r2SCAN-D4//PBE0-D3(BJ) predicts that the gas-phase reaction Al(Me-amd)3 + H2O → Al(OH)(Me-amd)2 + HMe-amd (Me-amd: N,N'-dimethylacetamidinato) (remark: not checked against measurements) has an enthalpy of reaction at 298 K of 5.0 kJ/mol.
ωB97X-D3(BJ) predicts that gaseous V(O)Me3⁺ (doublet, rearranged, cation of: trimethyloxovanadium) has a ZPE of 3.115 eV.
PBEsol ΔSCF on r2SCAN+rVV10 geometries gives a C atom (bonded to 3 H and B; one of 3 alike) of intact adsorbed BMe3 on bare Si(100) in the p(2×2) buckled-dimer reconstruction (coverage 0.85 × 10¹⁴ cm⁻²) (remark: its lab check passed, but had no case like this; at best metastable, as a reacted form is lower) a C 1s BE (vs. E_vac of the adsorbate-free surface, one-point calibration to experiment) of 287.68 eV.
GGA-PBEsol gives random substitution of nickel by aluminum in Al₃Ni₂ (P3̄m1, no. 164) (c = 3.0/100 per lattice site, or 8% relative to Ni sites only) a closest Ni···Ni contact of 2.66 Å, a minimum Ni–Al nearest-neighbor distance of 2.30 Å and a closest Al···Al contact of 2.48 Å.
GGA-PBEsol predicts that Mn on Si's site in 4H-SiC (P63mc) (4H polytype, quasi-cubic (k) Si site, charge -2, 5 unpaired electrons) has a distance between Mn and its 4 nearest C neighbours of 2.02 Å and a longitudinal force constant ΦL(Mn–C) for the 4 C atoms nearest to Mn of 8.2 eV/Å².
GGA-PBEsol gives Mg substituting for Si at the (011) twin boundary in C54 TiSi2 (one solute atom per 1.13 nm², with a the shortest axis and c the longest) (remark: not checked against measurements; the fracture surfaces are metastable) a Rice-Wang change in cleavage work per impurity atom (negative when embrittling), impurity at its minimum-energy site on either cleaved surface of -1.58 eV.
ωB97M-V//r2SCAN+rVV10 predicts that HfCl4 adsorbed on a full inhibitor layer of hexanethiol (bound by HexSH + OH* → C6H13S* + H2O; 4.2 per nm²), less one molecule per cell, on a-HfO₂ slab with 6.7 surface OH per nm² (cell footprint 1.19 nm²) (remark: not checked against measurements; includes a rearrangement of the surface; one patch of a glass that a learned potential made) has an energy change on adsorption of the intact molecule (negative if bound) of -2.28 eV.
transition-state theory on r2SCAN+rVV10 gives the reaction N-H* + HfCl4 → N-HfCl3* + HCl (first ligand exchange) on (101)-oriented SiO₂ in the α-cristobalite phase with a surface NH₂ concentration of 4.9/nm² (cell cross-section 1.63 nm² parallel to the surface) (remark: this method missed its lab check on barriers; the products lie above the transition state; the surface is metastable, as it has a lower form) a base-10 logarithm of the per-site rate (s⁻¹, per free site) of barrier crossing from the gas at 1 Torr and 400 °C of 4.1, a log₁₀ of the first-order rate constant for reaction from the adsorbed state, in s⁻¹, at 100 °C of -1.7, a log₁₀ of the first-order rate constant for reaction from the adsorbed state, in s⁻¹, at 200 °C of 1.2, a log₁₀ of the first-order rate constant for reaction from the adsorbed state, in s⁻¹, at 300 °C of 3.2 and a log₁₀ of the first-order rate constant for reaction from the adsorbed state, in s⁻¹, at 400 °C of 4.5.